DFT results

Compound; Symmetry; Case; Method; Result
A15 V3Co; -; Pt_Co center, sublattice concentration 1/8; GGA-PBEsol; density of states within about 0.4 eV of the Fermi level 1.075 states/eV per atom
Y2FeC2; C2/m; (001) surface, 11.3 Å film; HSE06; net moment 0.3 μB/atom